r²SCAN gives O at the (10-11)[1-210] symmetric tilt grain boundary in hcp Ru (interstitial, 7.6 solute atoms per nm²) a shortest O-Ru distance of 1.97 Å, a Bader charge of the O solute of -0.98 e and an expansion normal to the boundary, relative to the clean one of 0.57 Å.